DFT results

Q: What does r²SCAN+U ΔSCF, scaled to measurement give for LiSrCaZnPN$_{4}$ (space group No. 4) (remark: in a strongly distorted host)?
A: The est. first 4f-to-5d transition energy of Ce(III) in absorption is 1.78 eV.